crystal	symmetry	functional	band center of the strongest IR absorption [1/cm]	maximum IR mode intensity [km/mol]	sum of IR intensities [km/mol]	highest LO frequency of the IR-active modes [1/cm]
(VO)2F4·3H2O	C2/c, No. 15	r²SCAN+U+rVV10 and HSE06	3008	4203	15939	3547
In2Se2S	I41md	r²SCAN+rVV10 and r²SCAN	342	338	951	359